First-principles data

Crystal	Case	Theory	Remark	Potential energy change at 11.8 fs [eV]	Potential energy change at 26.8 fs [eV]	Potential energy change at 46.3 fs [eV]	Potential energy change at 68.8 fs [eV]	Potential energy change at 95.8 fs [eV]	Potential energy change at 127.3 fs [eV]
amorphous HfO2 with 6.7 OH per nm², then modified (added HCl: 0.8 per nm²)	recoil ejection of H2O from the surface, single trajectory, recoil energy 1.911 eV, whole H<sub>2</sub>O group kicked along the outward surface normal, 1 O–Hf bond to the surface, group's O atom 0.73 Å below the topmost atom, 1.19 nm² cell, 0 K	r2SCAN molecular dynamics	may be off, as the trajectory didn't conserve energy well; a learned potential made the glass	0.48	1.01	1.33	1.48	1.50	1.57